crystal & symmetry & system & functional & remark & result \\
\hline
Hf3TiSSe7 & P3m1 & - & rVV10 & doubtful: the average over energy may be far from the value at the Fermi level itself, and can even change the other way & electronic DOS in a window of about ±0.4 eV centered on the Fermi energy 0.199 states/eV per atom \\
Y5InTe4 & I4/m & (001)-oriented surface, 9.1 Å slab & PBEsol & - & electron work function 3.30 eV \\